Simulation summary

Within rVV10, trigonal HfZrTiS6 (P3m1, trigonal) (uniaxial [11-20] strain of +1.5%, laterally clamped) is found to have an energy relative to the unstrained cell of 1.821 meV/atom and a uniaxial stress, positive in tension of 1.917 GPa. Within TM, cubic Mo6GeSi (Pm-3, cubic) is found to have a formation energy of -0.32 eV/atom.